Calculated properties

When HoAl$_{2}$ (P6/mmm) is calculated with r²SCAN, the formation energy is -0.54 eV/atom.

When LiCd$_{7}$PdRh$_{15}$O$_{32}$ (Cm) is calculated with r²SCAN, the formation energy is -1.06 eV/atom.

We ran r2SCAN+rVV10 on Si$_{2}$As$_{2}$S (Cc) and found that its formation energy is -0.25 eV/atom.

We ran r²SCAN on BaPd$_{2}$Ga$_{2}$ (P4/nmm) and found that its formation energy is -0.70 eV/atom.

When ZrHg (P4/mmm) is calculated with GGA-PBE, the formation energy is -0.20 eV/atom.

We ran r²SCAN on Ni$_{11}$Bi$_{3}$As$_{10}$ (R$\bar{3}$m) and found that its formation energy is -0.23 eV/atom.

We ran GGA-PBE on MgPt$_{8}$Ag (C2/m) and found that its formation energy is -0.23 eV/atom.

We ran r2SCAN+rVV10 on Cd3Br2 (P-3m1) and found that its formation energy is -0.42 eV/atom.